According to r2SCAN meta-GGA, Ti2AgN (Pmmn, no. 59) has a states at the Fermi level per eV per atom of its element (Ti 3d) of 0.54, a states at the Fermi level per eV per atom of its element (Ag 4d) of 0.031 and a states at the Fermi level per eV per atom of its element (N 2p) of 0.031.